Simulation summary

| crystal | symmetry | method | result |
|---|---|---|---|
| AgAsO₂ | C2 | DFT-r2SCAN | O 2p electron count per atom (filled states) 5.0; centre of gravity of the occupied O 2p states with respect to the top of the valence band -3.95 eV |
| Sc₂Ni₁₅Ir₂ | R3̄m | DFT-r2SCAN | Sc 3d electron count per atom (filled states) 1.8; occupied Sc 3d band centre relative to EF -2.45 eV; Ni 3d electron count per atom (filled states) 8.8; occupied Ni 3d band centre relative to EF -2.21 eV; Ir 5d electron count per atom (filled states) 8.1; occupied Ir 5d band centre relative to EF -3.60 eV |
| Sr₂LaSi₄ | Immm | DFT-r2SCAN | La 5d electron count per atom (filled states) 2.3; occupied La 5d band centre relative to EF -2.26 eV; La 4f electron count per atom (filled states) 0.2; occupied La 4f band centre relative to EF -1.37 eV; Si 3p electron count per atom (filled states) 3.2; occupied Si 3p band centre relative to EF -3.29 eV |
| BaCu₂Ge₂O₇ | Pnma | r²SCAN+U | Ba 5p electron count per atom (filled states) 5.9; centre of gravity of the occupied Ba 5p states with respect to the top of the valence band -10.73 eV; Cu 3d electron count per atom (filled states) 9.2; centre of gravity of the occupied Cu 3d states with respect to the top of the valence band -3.27 eV; Ge 4s electron count per atom (filled states) 0.5; centre of gravity of the occupied Ge 4s states with respect to the top of the valence band -7.30 eV |
| Hf3NiPd3As4 | Pm | DFT-r2SCAN | Hf 5d electron count per atom (filled states) 3.1; occupied Hf 5d band centre relative to EF -3.26 eV; Ni 3d electron count per atom (filled states) 8.9; occupied Ni 3d band centre relative to EF -2.04 eV; Pd 4d electron count per atom (filled states) 9.2; occupied Pd 4d band centre relative to EF -3.75 eV |
| BaLaPd10 | Pmmm | DFT-r2SCAN | Ba 5p electron count per atom (filled states) 6.0; occupied Ba 5p band centre relative to EF -12.78 eV; La 5d electron count per atom (filled states) 1.8; occupied La 5d band centre relative to EF -2.69 eV; La 4f electron count per atom (filled states) 0.2; occupied La 4f band centre relative to EF -2.02 eV |
| Nb₂WMn | P4/mmm | DFT-r2SCAN | Nb 4d electron count per atom (filled states) 4.3; occupied Nb 4d band centre relative to EF -2.41 eV; W 5d electron count per atom (filled states) 5.0; occupied W 5d band centre relative to EF -2.34 eV; Mn 3d electron count per atom (filled states) 5.7; occupied Mn 3d band centre relative to EF -2.42 eV |
| LaNiSn₂ | Cmcm | DFT-r2SCAN | Sn 5s electron count per atom (filled states) 1.4; occupied Sn 5s band centre relative to EF -7.75 eV; Sn 5p electron count per atom (filled states) 2.8; occupied Sn 5p band centre relative to EF -2.88 eV |
| BiZnCoO₅ | P2₁/c | r²SCAN+U | Co 3d electron count per atom (filled states) 6.8; centre of gravity of the occupied Co 3d states with respect to the top of the valence band -4.43 eV; O 2p electron count per atom (filled states) 5.1; centre of gravity of the occupied O 2p states with respect to the top of the valence band -2.58 eV |
| ordered AgIn₀.₅Al₀.₅ | C2/m | DFT-r2SCAN | Ag 4d electron count per atom (filled states) 9.8; occupied Ag 4d band centre relative to EF -5.38 eV; In 5s electron count per atom (filled states) 1.2; occupied In 5s band centre relative to EF -5.69 eV; In 5p electron count per atom (filled states) 2.3; occupied In 5p band centre relative to EF -3.72 eV |
| SrCuMnTe₃ | P2₁/m | r²SCAN+rVV10 | Cu 3d electron count per atom (filled states) 9.8; occupied Cu 3d band centre relative to EF -2.53 eV; Mn 3d electron count per atom (filled states) 5.4; occupied Mn 3d band centre relative to EF -3.43 eV; Te 5s electron count per atom (filled states) 1.9; occupied Te 5s band centre relative to EF -11.10 eV |
| InNb(PO₄)₂ | C2/m | DFT-r2SCAN | P 3p electron count per atom (filled states) 1.0; centre of gravity of the occupied P 3p states with respect to the top of the valence band -6.06 eV; O 2p electron count per atom (filled states) 4.9; centre of gravity of the occupied O 2p states with respect to the top of the valence band -3.93 eV |
| NaLiPbF₆ | P3̄1c | DFT-r2SCAN | Pb 6s electron count per atom (filled states) 0.8; centre of gravity of the occupied Pb 6s states with respect to the top of the valence band -5.48 eV; Pb 6p electron count per atom (filled states) 0.7; centre of gravity of the occupied Pb 6p states with respect to the top of the valence band -2.34 eV; F 2p electron count per atom (filled states) 5.6; centre of gravity of the occupied F 2p states with respect to the top of the valence band -0.91 eV |
| C12H18Cl4N2OZn | P-1 | r²SCAN+rVV10 | N 2p electron count per atom (filled states) 3.9; centre of gravity of the occupied N 2p states with respect to the top of the valence band -7.70 eV; H 1s electron count per atom (filled states) 0.6; centre of gravity of the occupied H 1s states with respect to the top of the valence band -5.86 eV; Zn 3d electron count per atom (filled states) 10; centre of gravity of the occupied Zn 3d states with respect to the top of the valence band -4.99 eV |
| Pt₃AgB | R3̄m | DFT-r2SCAN | Pt 5d electron count per atom (filled states) 9.0; occupied Pt 5d band centre relative to EF -3.41 eV; Ag 4d electron count per atom (filled states) 9.8; occupied Ag 4d band centre relative to EF -4.20 eV; B 2p electron count per atom (filled states) 2.4; occupied B 2p band centre relative to EF -5.49 eV |
| La₃Zn₂Sn | P3̄m1 | DFT-r2SCAN | La 5d electron count per atom (filled states) 2.5; occupied La 5d band centre relative to EF -1.66 eV; La 4f electron count per atom (filled states) 0.2; occupied La 4f band centre relative to EF -1.07 eV; Zn 3d electron count per atom (filled states) 9.9; occupied Zn 3d band centre relative to EF -7.19 eV |